First-principles data

## Zr5Sn2C3 [R-3m]
r2SCAN results
ΔH<sub>f</sub>: -1.0 eV per atom